Relaxed structures from a DFT study of the reaction Ga-N-H* + AlMe3 → Ga-N-AlMe2* + CH4 (next cycle's ligand exchange; following N-H* + GaMe3 → N-GaMe2* + CH4 and then N-GaMe2* + NH3 → N-GaMe(NH2)* + CH4 and then N-GaMe(NH2)* + NH3 → N-Ga(NH2)2* + CH4; the grafted Ga is bonded to one N and one NH2 of the surface) on β-Si3N4(0001) with 6.0 NH2 and 6.0 NH per nm²

They can include metastable forms, forms that only their symmetry keeps from distorting, and reference structures, such as a clean host or a free molecule. Many lattices were held, and may come from another functional. Learned potentials proposed many of the starting structures, and made any amorphous part.

A slab (1 Al, 3 C, 1 Ga, 57 H, 71 N and 45 Si atoms), relaxed in r2SCAN+rVV10 with the first 60 atoms held:
178
Lattice="13.1581 0 0 -6.5791 11.3953 0 0 0 27.5" pbc="T T F"
H 10.907 0.976 6
H 6.859 1.361 6
H 1.971 1.461 6
H 4.328 4.775 6
H 0.28 5.159 6
H 8.55 5.26 6
H -2.251 8.573 6
H 6.859 8.958 6
H 1.971 9.058 6
H 4.546 1.866 6.36
H -0.657 2.727 6.36
H 9.268 3.005 6.359
H -2.033 5.664 6.36
H 5.922 6.525 6.36
H 2.69 6.803 6.359
H 4.546 9.463 6.36
H -0.657 10.323 6.36
H -3.89 10.602 6.359
N 8.772 0 7.197
Si 10.487 0.212 7.197
Si 7.731 1.378 7.197
Si 1.52 2.207 7.197
N -0.203 2.392 7.197
N 4.609 2.426 7.197
N 8.752 2.779 7.197
N 2.193 3.798 7.197
Si 3.908 4.011 7.197
Si 1.152 5.177 7.197
Si 8.099 6.006 7.197
N -1.97 6.225 7.197
N 6.376 6.19 7.197
N 2.173 6.577 7.197
N -4.386 7.597 7.197
Si -2.672 7.809 7.197
Si 7.731 8.975 7.197
Si 1.52 9.804 7.197
N -0.203 9.989 7.197
N 4.609 10.023 7.197
N -4.406 10.375 7.197
N 4.386 0 8.649
N 10.985 1.02 8.649
N 1.97 1.372 8.649
N 6.782 1.406 8.649
Si 5.059 1.591 8.649
Si -1.152 2.42 8.649
Si 9.251 3.586 8.649
N -2.193 3.798 8.649
N 4.406 4.818 8.649
N 0.203 5.205 8.649
N 8.549 5.171 8.649
Si -1.52 5.39 8.649
Si 5.427 6.218 8.649
Si 2.672 7.384 8.649
N 4.386 7.597 8.649
N -2.173 8.617 8.649
N 1.97 8.969 8.649
N 6.782 9.003 8.649
Si 5.059 9.188 8.649
Si -1.152 10.017 8.649
Si -3.908 11.183 8.649
Si 10.504 0.191 10.102
Si 7.745 1.39 10.098
Si 1.504 2.21 10.099
N -0.22 2.398 10.093
N 4.621 2.417 10.089
N 8.762 2.794 10.095
N 2.193 3.8 10.129
Si 3.914 4 10.099
Si 1.157 5.187 10.1
Si 8.086 6.014 10.1
N -1.966 6.212 10.093
N 6.358 6.193 10.101
N 2.184 6.588 10.094
N 8.766 7.605 10.126
Si -2.671 7.798 10.101
Si 7.724 8.992 10.119
Si 1.508 9.808 10.087
N -0.213 9.985 10.091
N 4.619 9.997 10.12
N -4.404 10.39 10.089
N 2.199 11.394 10.129
N 1.956 1.379 11.548
N 6.804 1.419 11.549
Si 5.087 1.573 11.534
Si 2.678 7.396 11.544
N 1.953 8.969 11.541
Si -1.166 9.995 11.546
Si -3.898 11.206 11.534
N 10.998 0.998 11.55
Si -1.167 2.412 11.552
Si 9.24 3.614 11.552
N 4.409 4.8 11.56
N 0.215 5.226 11.555
N 8.534 5.187 11.552
Si -1.509 5.392 11.558
Si 5.422 6.207 11.566
N -2.159 8.591 11.554
N 6.798 9.034 11.596
Si 5.073 9.204 11.627
N -2.18 11.39 11.612
N 10.961 3.802 11.653
N 4.388 7.596 11.674
N 4.556 2.414 12.913
N -0.148 2.45 12.926
N 8.726 2.751 12.934
N -2.007 6.257 12.944
N 2.186 6.518 12.941
Si 1.525 9.856 12.95
N -0.162 10.02 12.934
N -4.356 10.348 12.917
Si 10.493 0.225 13.023
Si 7.712 1.381 13.024
Si 1.542 2.201 13.014
Si 3.902 3.979 12.997
Si 1.144 5.151 13.013
Si 8.12 6.018 13.019
N 6.422 6.2 12.95
Si -2.681 7.829 13.027
N 4.521 10.022 13.029
N -4.383 7.6 13.145
Si 7.772 9.002 13.056
N 8.774 0.021 13.178
N 2.197 3.795 13.172
H 4.144 1.781 13.599
H 9.45 2.785 13.646
H -0.446 3.19 13.568
H -2.433 5.626 13.625
H 2.972 6.406 13.58
H -3.608 10.32 13.609
H -0.502 10.707 13.611
H 6.01 6.699 13.74
H 1.767 7.945 14.257
N 10.971 1.116 14.412
N 6.71 1.279 14.416
N 2.102 1.379 14.423
H 11.837 1.633 14.389
N 0.147 5.087 14.418
N 8.682 5.205 14.437
N -2.267 8.731 14.43
N 2.027 8.93 14.378
N 4.39 4.771 14.457
H -0.545 5.815 14.54
H 1.831 0.415 14.561
H 6.026 2.007 14.572
H 8.317 4.285 14.641
H 5.392 4.837 14.601
Ga 4.019 9.108 14.639
N 7.055 9.196 14.595
H -1.308 8.93 14.667
H 6.547 10.067 14.706
H 4.387 6.626 14.972
H 6.516 8.436 15.009
H 10.307 1.453 15.094
H -2.842 8.578 15.248
H 1.595 9.3 15.228
H 7.174 1.009 15.275
H 2.021 1.909 15.281
H 3.95 4.362 15.274
H 0.63 4.881 15.282
H 8.681 5.786 15.266
N 4.741 7.521 15.314
H 4.537 11.132 15.85
N 4.113 10.269 16.212
H 0.28 10.366 16.192
H 8.775 1.893 16.311
H 4.623 7.501 16.323
H 4.804 9.851 16.834
H 0.849 8.942 17.088
C 0.871 10.042 17.061
C 9.179 1.471 17.243
H 10.166 1.93 17.394
Al 2.659 10.877 17.437
H 0.272 10.351 17.93
H 8.54 1.879 18.038
H 3.431 9.168 19.24
C 3.34 10.262 19.189
H 4.331 10.668 19.431
H 2.681 10.549 20.017

A slab (1 Al, 3 C, 1 Ga, 57 H, 71 N and 45 Si atoms), relaxed in r2SCAN+rVV10 with the first 60 atoms held:
178
Lattice="13.1581 0 0 -6.5791 11.3953 0 0 0 27.5" pbc="T T F"
H 10.907 0.976 6
H 6.859 1.361 6
H 1.971 1.461 6
H 4.328 4.775 6
H 0.28 5.159 6
H 8.55 5.26 6
H -2.251 8.573 6
H 6.859 8.958 6
H 1.971 9.058 6
H 4.546 1.866 6.36
H -0.657 2.727 6.36
H 9.268 3.005 6.359
H -2.033 5.664 6.36
H 5.922 6.525 6.36
H 2.69 6.803 6.359
H 4.546 9.463 6.36
H -0.657 10.323 6.36
H -3.89 10.602 6.359
N 8.772 0 7.197
Si 10.487 0.212 7.197
Si 7.731 1.378 7.197
Si 1.52 2.207 7.197
N -0.203 2.392 7.197
N 4.609 2.426 7.197
N 8.752 2.779 7.197
N 2.193 3.798 7.197
Si 3.908 4.011 7.197
Si 1.152 5.177 7.197
Si 8.099 6.006 7.197
N -1.97 6.225 7.197
N 6.376 6.19 7.197
N 2.173 6.577 7.197
N -4.386 7.597 7.197
Si -2.672 7.809 7.197
Si 7.731 8.975 7.197
Si 1.52 9.804 7.197
N -0.203 9.989 7.197
N 4.609 10.023 7.197
N -4.406 10.375 7.197
N 4.386 0 8.649
N 10.985 1.02 8.649
N 1.97 1.372 8.649
N 6.782 1.406 8.649
Si 5.059 1.591 8.649
Si -1.152 2.42 8.649
Si 9.251 3.586 8.649
N -2.193 3.798 8.649
N 4.406 4.818 8.649
N 0.203 5.205 8.649
N 8.549 5.171 8.649
Si -1.52 5.39 8.649
Si 5.427 6.218 8.649
Si 2.672 7.384 8.649
N 4.386 7.597 8.649
N -2.173 8.617 8.649
N 1.97 8.969 8.649
N 6.782 9.003 8.649
Si 5.059 9.188 8.649
Si -1.152 10.017 8.649
Si -3.908 11.183 8.649
Si 10.504 0.19 10.102
Si 7.747 1.392 10.097
Si 1.505 2.211 10.097
N -0.218 2.397 10.09
N 4.62 2.418 10.088
N 8.762 2.795 10.095
N 2.194 3.801 10.128
Si 3.914 4 10.099
Si 1.157 5.187 10.099
Si 8.086 6.011 10.102
N -1.965 6.213 10.092
N 6.358 6.192 10.1
N 2.184 6.587 10.092
N 8.765 7.604 10.128
Si -2.672 7.798 10.1
Si 7.722 8.992 10.121
Si 1.508 9.808 10.086
N -0.213 9.985 10.09
N 4.617 9.996 10.123
N -4.404 10.389 10.088
N 2.198 11.393 10.127
N 10.995 1.001 11.548
N 1.96 1.381 11.545
N 6.804 1.425 11.55
Si 5.087 1.575 11.533
Si -1.166 2.411 11.548
Si 2.68 7.393 11.542
N 1.951 8.965 11.54
Si -1.166 9.996 11.545
Si -3.896 11.208 11.53
Si 9.246 3.611 11.558
N -2.192 3.803 11.643
N 4.412 4.797 11.56
N 0.217 5.229 11.555
N 8.531 5.182 11.555
Si -1.507 5.392 11.556
Si 5.423 6.208 11.566
N -2.159 8.592 11.552
N 6.796 9.038 11.598
Si 5.068 9.203 11.638
N -2.178 11.392 11.609
N 4.388 7.594 11.667
N -0.147 2.444 12.918
N 4.555 2.411 12.916
N 8.757 2.743 12.944
N -2.009 6.256 12.942
N 2.191 6.515 12.941
Si 1.528 9.858 12.945
N -0.163 10.024 12.935
N -4.35 10.349 12.912
Si 10.501 0.224 13.021
Si 7.728 1.387 13.013
Si 1.539 2.202 13.009
Si 3.903 3.978 12.996
Si 1.144 5.149 13.013
Si 8.118 6.019 13.02
N 6.42 6.206 12.952
Si -2.685 7.827 13.021
N 4.511 10.013 13.043
N -4.386 7.602 13.148
Si 7.773 9.007 13.055
N 8.775 0.018 13.166
N 2.199 3.794 13.172
H 4.127 1.778 13.593
H 9.531 2.651 13.61
H -0.477 3.135 13.594
H -2.449 5.626 13.616
H 2.982 6.395 13.572
H -3.603 10.32 13.604
H -0.495 10.723 13.603
H 6.007 6.718 13.735
H 1.78 7.928 14.218
N 10.91 1.214 14.376
N 6.724 1.3 14.42
N 2.095 1.376 14.42
H 11.887 1.48 14.414
N 0.149 5.094 14.418
N 8.696 5.201 14.424
N -2.267 8.733 14.423
N 2.009 8.918 14.378
H 1.824 0.409 14.548
H 6.034 2.032 14.531
N 4.388 4.774 14.455
H -0.554 5.811 14.532
H 8.429 4.237 14.568
H 5.389 4.865 14.591
H -1.305 8.942 14.638
N 7.062 9.22 14.598
Ga 4.003 9.159 14.704
H 6.529 10.082 14.66
H 4.375 6.652 14.984
H 6.498 8.461 14.983
H 10.654 0.724 15.233
H -2.829 8.567 15.246
H 1.518 9.251 15.205
H 7.248 1.162 15.275
H 1.996 1.901 15.279
H 3.962 4.348 15.27
H 0.624 4.884 15.285
H 8.661 5.74 15.28
N 4.77 7.543 15.28
N 3.982 10.275 16.243
H 4.751 7.548 16.297
H 0.417 10.596 16.343
H 4.934 10.495 16.529
H 0.707 9.081 17.199
C 0.881 10.165 17.239
Al 2.783 10.612 17.506
H 2.962 7.764 17.999
H 0.292 10.53 18.088
H 9.784 1.258 18.982
C 9.902 0.176 19.121
C 3.135 7.752 19.076
H 4.177 7.998 19.281
H 10.952 0.006 19.378
H 2.913 6.758 19.462
H 2.485 8.476 19.569
H 2.72 11.306 19.997

A slab (1 Al, 3 C, 1 Ga, 57 H, 71 N and 45 Si atoms), relaxed in r2SCAN+rVV10 with the first 60 atoms held:
178
Lattice="13.1581 0 0 -6.5791 11.3953 0 0 0 27.5" pbc="T T F"
H 10.907 0.976 6
H 6.859 1.361 6
H 1.971 1.461 6
H 4.328 4.775 6
H 0.28 5.159 6
H 8.55 5.26 6
H -2.251 8.573 6
H 6.859 8.958 6
H 1.971 9.058 6
H 4.546 1.866 6.36
H -0.657 2.727 6.36
H 9.268 3.005 6.359
H -2.033 5.664 6.36
H 5.922 6.525 6.36
H 2.69 6.803 6.359
H 4.546 9.463 6.36
H -0.657 10.323 6.36
H -3.89 10.602 6.359
N 8.772 0 7.197
Si 10.487 0.212 7.197
Si 7.731 1.378 7.197
Si 1.52 2.207 7.197
N -0.203 2.392 7.197
N 4.609 2.426 7.197
N 8.752 2.779 7.197
N 2.193 3.798 7.197
Si 3.908 4.011 7.197
Si 1.152 5.177 7.197
Si 8.099 6.006 7.197
N -1.97 6.225 7.197
N 6.376 6.19 7.197
N 2.173 6.577 7.197
N -4.386 7.597 7.197
Si -2.672 7.809 7.197
Si 7.731 8.975 7.197
Si 1.52 9.804 7.197
N -0.203 9.989 7.197
N 4.609 10.023 7.197
N -4.406 10.375 7.197
N 4.386 0 8.649
N 10.985 1.02 8.649
N 1.97 1.372 8.649
N 6.782 1.406 8.649
Si 5.059 1.591 8.649
Si -1.152 2.42 8.649
Si 9.251 3.586 8.649
N -2.193 3.798 8.649
N 4.406 4.818 8.649
N 0.203 5.205 8.649
N 8.549 5.171 8.649
Si -1.52 5.39 8.649
Si 5.427 6.218 8.649
Si 2.672 7.384 8.649
N 4.386 7.597 8.649
N -2.173 8.617 8.649
N 1.97 8.969 8.649
N 6.782 9.003 8.649
Si 5.059 9.188 8.649
Si -1.152 10.017 8.649
Si -3.908 11.183 8.649
Si 10.504 0.19 10.102
Si 7.745 1.39 10.098
Si 1.504 2.21 10.098
N -0.22 2.397 10.092
N 4.621 2.417 10.088
N 8.762 2.793 10.094
N 2.193 3.8 10.127
Si 3.914 3.999 10.099
Si 1.157 5.187 10.1
Si 8.086 6.014 10.1
N -1.966 6.212 10.093
N 6.358 6.194 10.101
N 2.183 6.588 10.093
N 8.766 7.604 10.125
Si -2.671 7.798 10.101
Si 7.724 8.992 10.12
Si 1.508 9.808 10.087
N -0.213 9.985 10.09
N 4.618 9.997 10.121
N -4.404 10.39 10.088
N 2.199 11.394 10.129
N 1.957 1.379 11.546
N 6.804 1.42 11.549
Si 5.087 1.574 11.533
Si 2.677 7.396 11.545
N 1.952 8.97 11.542
Si -1.166 9.995 11.545
Si -3.897 11.207 11.533
N 10.998 0.997 11.551
Si -1.167 2.41 11.551
Si 9.241 3.613 11.551
N 4.409 4.799 11.56
N 0.215 5.226 11.554
N 8.534 5.185 11.551
Si -1.509 5.391 11.557
Si 5.421 6.207 11.566
N -2.159 8.59 11.553
N 6.798 9.034 11.595
Si 5.072 9.204 11.629
N -2.179 11.39 11.608
N 10.962 3.801 11.651
N 4.387 7.596 11.674
N -0.147 2.448 12.925
N 4.554 2.414 12.911
N 8.728 2.751 12.933
N 6.423 6.201 12.949
N -2.006 6.257 12.943
N 2.184 6.518 12.941
N -0.163 10.02 12.934
N -4.356 10.347 12.914
Si 10.492 0.225 13.023
Si 7.712 1.382 13.024
Si 1.543 2.201 13.013
Si 3.902 3.98 12.997
Si 1.143 5.15 13.012
Si 8.121 6.017 13.02
Si -2.68 7.829 13.026
Si 1.524 9.856 12.952
N 4.52 10.022 13.032
N -4.383 7.599 13.143
Si 7.773 9.001 13.055
N 8.774 0.021 13.18
N 2.197 3.795 13.17
H 4.143 1.781 13.598
H 9.456 2.781 13.641
H -0.447 3.183 13.57
H -2.43 5.627 13.626
H 2.967 6.409 13.584
H -3.61 10.321 13.608
H -0.504 10.704 13.613
H 6.012 6.702 13.738
H 1.761 7.947 14.263
N 10.975 1.115 14.412
N 6.708 1.283 14.416
N 2.105 1.378 14.419
H 11.847 1.622 14.389
N 0.147 5.081 14.417
N 8.684 5.204 14.436
N -2.271 8.73 14.43
N 2.023 8.931 14.381
N 4.392 4.773 14.455
H 1.834 0.413 14.557
H 6.022 2.009 14.568
H 8.328 4.28 14.637
H 5.394 4.84 14.597
H -0.54 5.811 14.553
Ga 4.014 9.112 14.645
N 7.057 9.197 14.595
H -1.313 8.929 14.674
H 6.547 10.067 14.704
H 4.391 6.631 14.968
H 6.521 8.437 15.011
H 10.313 1.467 15.089
H -2.851 8.578 15.244
H 1.593 9.305 15.231
H 7.171 1.017 15.277
H 2.032 1.905 15.28
H 3.954 4.369 15.275
H 0.625 4.851 15.278
H 8.686 5.78 15.268
N 4.742 7.525 15.314
H 4.525 11.136 15.858
N 4.097 10.275 16.218
H 0.264 10.397 16.165
H 8.774 1.897 16.291
H 4.618 7.5 16.323
H 4.782 9.856 16.847
C 0.842 10.073 17.042
H 0.798 8.975 17.082
C 9.17 1.484 17.23
H 10.16 1.937 17.381
Al 2.636 10.891 17.432
H 0.24 10.403 17.903
H 8.53 1.907 18.017
H 3.372 9.176 19.247
C 3.293 10.271 19.192
H 4.284 10.668 19.447
H 2.627 10.566 20.012

A slab (1 Al, 3 C, 1 Ga, 57 H, 71 N and 45 Si atoms), relaxed in r2SCAN+rVV10 with the first 60 atoms held:
178
Lattice="13.1581 0 0 -6.5791 11.3953 0 0 0 27.5" pbc="T T F"
H 10.907 0.976 6
H 6.859 1.361 6
H 1.971 1.461 6
H 4.328 4.775 6
H 0.28 5.159 6
H 8.55 5.26 6
H -2.251 8.573 6
H 6.859 8.958 6
H 1.971 9.058 6
H 4.546 1.866 6.36
H -0.657 2.727 6.36
H 9.268 3.005 6.359
H -2.033 5.664 6.36
H 5.922 6.525 6.36
H 2.69 6.803 6.359
H 4.546 9.463 6.36
H -0.657 10.323 6.36
H -3.89 10.602 6.359
N 8.772 0 7.197
Si 10.487 0.212 7.197
Si 7.731 1.378 7.197
Si 1.52 2.207 7.197
N -0.203 2.392 7.197
N 4.609 2.426 7.197
N 8.752 2.779 7.197
N 2.193 3.798 7.197
Si 3.908 4.011 7.197
Si 1.152 5.177 7.197
Si 8.099 6.006 7.197
N -1.97 6.225 7.197
N 6.376 6.19 7.197
N 2.173 6.577 7.197
N -4.386 7.597 7.197
Si -2.672 7.809 7.197
Si 7.731 8.975 7.197
Si 1.52 9.804 7.197
N -0.203 9.989 7.197
N 4.609 10.023 7.197
N -4.406 10.375 7.197
N 4.386 0 8.649
N 10.985 1.02 8.649
N 1.97 1.372 8.649
N 6.782 1.406 8.649
Si 5.059 1.591 8.649
Si -1.152 2.42 8.649
Si 9.251 3.586 8.649
N -2.193 3.798 8.649
N 4.406 4.818 8.649
N 0.203 5.205 8.649
N 8.549 5.171 8.649
Si -1.52 5.39 8.649
Si 5.427 6.218 8.649
Si 2.672 7.384 8.649
N 4.386 7.597 8.649
N -2.173 8.617 8.649
N 1.97 8.969 8.649
N 6.782 9.003 8.649
Si 5.059 9.188 8.649
Si -1.152 10.017 8.649
Si -3.908 11.183 8.649
Si 10.503 0.192 10.104
Si 7.745 1.389 10.096
Si 1.503 2.209 10.099
N -0.222 2.395 10.095
N 4.619 2.417 10.086
N 8.763 2.792 10.092
N 2.192 3.8 10.125
Si 3.912 3.999 10.099
Si 1.157 5.187 10.101
Si 8.086 6.015 10.098
N -1.965 6.211 10.093
N 6.357 6.192 10.101
N 2.182 6.59 10.096
N -4.392 7.605 10.122
Si -2.671 7.797 10.1
Si 7.725 8.992 10.118
Si 1.509 9.808 10.089
N -0.213 9.982 10.091
N 4.619 9.999 10.119
N -4.403 10.39 10.088
N 2.198 11.393 10.126
N 1.953 1.378 11.548
N 6.802 1.42 11.544
Si 5.085 1.571 11.529
Si 9.242 3.615 11.545
N 8.54 5.187 11.546
Si 2.676 7.397 11.55
N 1.955 8.973 11.548
Si -1.164 9.991 11.547
Si -3.897 11.207 11.533
N 10.992 0.998 11.556
Si -1.168 2.408 11.556
N 4.404 4.799 11.561
N 0.215 5.225 11.555
Si -1.508 5.39 11.557
Si 5.42 6.205 11.567
N -2.157 8.587 11.553
N 6.8 9.032 11.593
Si 5.075 9.204 11.623
N -2.178 11.386 11.607
N 10.963 3.8 11.651
N 4.387 7.597 11.674
N -0.158 2.433 12.937
N 4.544 2.409 12.9
N 8.72 2.757 12.925
N 6.425 6.192 12.946
N -2.005 6.254 12.944
N 2.174 6.528 12.947
N -0.163 10.013 12.941
N -4.356 10.346 12.914
Si 10.485 0.221 13.029
Si 7.707 1.387 13.021
Si 1.537 2.199 13.016
Si 3.894 3.973 12.995
Si 1.14 5.155 13.017
Si 8.12 6.014 13.012
Si -2.68 7.825 13.024
Si 1.527 9.858 12.958
N 4.529 10.026 13.024
N -4.382 7.595 13.138
Si 7.776 8.998 13.052
N 8.767 0.026 13.172
N 2.189 3.796 13.166
H 4.138 1.777 13.591
H -0.458 3.163 13.588
H -2.421 5.623 13.63
H 2.944 6.441 13.608
H -3.61 10.321 13.609
H -0.504 10.706 13.61
H 9.419 2.837 13.655
H 6.016 6.677 13.748
N 6.702 1.309 14.406
N 2.105 1.38 14.422
N 0.147 5.087 14.426
N 8.676 5.2 14.436
H 1.758 7.995 14.37
N -2.272 8.727 14.428
N 2.048 8.975 14.415
N 10.94 1.068 14.462
H 11.816 1.572 14.466
H 6.001 2.02 14.546
N 4.386 4.738 14.462
H 1.833 0.417 14.565
H 8.264 4.3 14.644
H 5.383 4.786 14.635
H -0.532 5.826 14.555
Ga 4.078 9.075 14.622
N 7.067 9.188 14.595
H -1.312 8.924 14.661
H 6.561 10.059 14.716
H 4.424 6.577 14.849
H 10.235 1.512 15.031
H 6.535 8.419 15.003
N 4.782 7.456 15.227
H -2.847 8.569 15.245
H 7.104 0.98 15.275
H 2.038 1.911 15.281
H 3.903 4.385 15.279
H 0.644 4.895 15.288
H 8.662 5.793 15.258
H 1.656 9.402 15.258
H 4.399 11.075 16.01
H 4.571 7.409 16.222
N 4.284 10.093 16.276
H 0.677 10.654 16.417
H 8.409 0.58 16.69
H 5.183 9.813 16.669
H 2.089 7.483 16.794
C 1.428 11.044 17.119
C 2.443 7.921 17.736
Al 2.933 9.857 17.704
H 0.859 11.345 18.007
H 3.26 7.279 18.094
H 1.628 7.786 18.461
H 10.686 0.162 19.289
C 3.819 10.499 19.347
H 4.733 9.938 19.58
H 3.171 10.404 20.227

A slab (1 Al, 3 C, 1 Ga, 57 H, 71 N and 45 Si atoms), relaxed in r2SCAN+rVV10 with the first 60 atoms held:
178
Lattice="13.1581 0 0 -6.5791 11.3953 0 0 0 27.5" pbc="T T F"
H 10.907 0.976 6
H 6.859 1.361 6
H 1.971 1.461 6
H 4.328 4.775 6
H 0.28 5.159 6
H 8.55 5.26 6
H -2.251 8.573 6
H 6.859 8.958 6
H 1.971 9.058 6
H 4.546 1.866 6.36
H -0.657 2.727 6.36
H 9.268 3.005 6.359
H -2.033 5.664 6.36
H 5.922 6.525 6.36
H 2.69 6.803 6.359
H 4.546 9.463 6.36
H -0.657 10.323 6.36
H -3.89 10.602 6.359
N 8.772 0 7.197
Si 10.487 0.212 7.197
Si 7.731 1.378 7.197
Si 1.52 2.207 7.197
N -0.203 2.392 7.197
N 4.609 2.426 7.197
N 8.752 2.779 7.197
N 2.193 3.798 7.197
Si 3.908 4.011 7.197
Si 1.152 5.177 7.197
Si 8.099 6.006 7.197
N -1.97 6.225 7.197
N 6.376 6.19 7.197
N 2.173 6.577 7.197
N -4.386 7.597 7.197
Si -2.672 7.809 7.197
Si 7.731 8.975 7.197
Si 1.52 9.804 7.197
N -0.203 9.989 7.197
N 4.609 10.023 7.197
N -4.406 10.375 7.197
N 4.386 0 8.649
N 10.985 1.02 8.649
N 1.97 1.372 8.649
N 6.782 1.406 8.649
Si 5.059 1.591 8.649
Si -1.152 2.42 8.649
Si 9.251 3.586 8.649
N -2.193 3.798 8.649
N 4.406 4.818 8.649
N 0.203 5.205 8.649
N 8.549 5.171 8.649
Si -1.52 5.39 8.649
Si 5.427 6.218 8.649
Si 2.672 7.384 8.649
N 4.386 7.597 8.649
N -2.173 8.617 8.649
N 1.97 8.969 8.649
N 6.782 9.003 8.649
Si 5.059 9.188 8.649
Si -1.152 10.017 8.649
Si -3.908 11.183 8.649
N 8.773 0 10.117
Si 10.494 0.2 10.098
Si 7.742 1.39 10.098
Si 1.505 2.207 10.101
N -0.217 2.396 10.091
N 4.614 2.41 10.091
N 8.757 2.796 10.093
N 2.192 3.798 10.127
Si 3.911 3.996 10.096
Si 1.157 5.189 10.102
Si 8.089 6.008 10.102
N -1.963 6.212 10.095
N 6.362 6.193 10.097
N 2.184 6.588 10.096
N -4.386 7.601 10.131
Si -2.664 7.798 10.104
Si 7.732 8.987 10.1
Si 1.51 9.807 10.097
N -0.217 9.979 10.096
N 4.614 10.006 10.106
N -4.401 10.387 10.095
N 10.983 1.014 11.536
N 6.795 1.413 11.547
Si 5.081 1.571 11.543
N 4.408 4.803 11.548
N 1.969 8.975 11.548
N 1.957 1.373 11.553
Si -1.165 2.41 11.55
Si 9.245 3.602 11.557
N -2.193 3.801 11.646
N 0.215 5.225 11.557
N 8.537 5.182 11.556
Si -1.507 5.387 11.559
Si 5.414 6.21 11.551
Si 2.671 7.401 11.554
N -2.168 8.594 11.564
N 6.786 9.01 11.557
Si 5.056 9.209 11.598
Si -1.149 9.99 11.565
Si -3.903 11.199 11.551
N -2.184 11.38 11.645
N 4.388 7.598 11.667
N -0.149 2.427 12.925
N 4.56 2.431 12.914
N 8.74 2.74 12.938
N -2.021 6.249 12.945
N 6.431 6.212 12.928
N 2.166 6.532 12.942
N -0.135 9.993 12.948
N -4.396 10.325 12.94
Si 10.493 0.232 13.009
Si 7.723 1.37 13.012
Si 1.541 2.21 13.014
Si 3.897 3.996 12.989
Si 1.14 5.162 13.021
Si 8.125 5.997 13.028
Si -2.681 7.821 13.029
Si 7.741 8.962 12.984
Si 1.571 9.825 12.999
N 4.575 10.055 12.99
N 8.781 0.015 13.144
N 2.195 3.804 13.171
N 8.763 7.597 13.183
H 4.158 1.805 13.612
H 9.516 2.647 13.603
H -0.49 3.107 13.606
H -2.435 5.615 13.631
H 2.911 6.506 13.633
H -3.615 10.235 13.596
H -0.465 10.688 13.621
H 6.001 6.671 13.721
N 10.87 1.225 14.369
N 6.727 1.267 14.419
N 2.121 1.396 14.419
N 4.413 4.814 14.425
N 0.149 5.086 14.427
N 8.669 5.176 14.435
N -2.271 8.739 14.429
N 2.152 9.005 14.439
H 1.913 0.418 14.548
H 11.843 1.46 14.508
H 8.414 4.204 14.542
N 6.761 9.116 14.468
H 6.065 2.012 14.585
H 5.414 4.774 14.585
H -0.534 5.815 14.58
H 1.749 8.082 14.566
H -1.298 8.965 14.586
Ga 4.609 9.202 14.7
H 6.892 10.076 14.787
H 4.49 6.613 15.012
H 10.461 0.85 15.221
H 7.129 8.531 15.22
H 7.234 1.045 15.267
H 2.094 1.914 15.286
H 3.958 4.45 15.255
H 0.616 4.821 15.284
H 8.583 5.682 15.307
H -2.736 8.46 15.284
H 1.999 9.577 15.268
N 4.536 7.458 15.602
H 3.604 7.482 16.021
N 4.335 10.313 16.205
H 8.204 7.471 16.407
H 5.033 11.033 16.354
H 6.379 4.585 16.536
H 4.335 9.757 17.057
Al 5.644 7.041 17.227
C 7.502 7.799 17.189
C 5.776 5.055 17.325
H 7.575 8.893 17.253
H 4.814 4.526 17.355
H 7.938 7.424 18.127
H 6.278 4.803 18.269
H 3.492 7.799 18.558
C 4.58 7.822 18.712
H 4.836 8.861 18.959
H 4.758 7.25 19.632
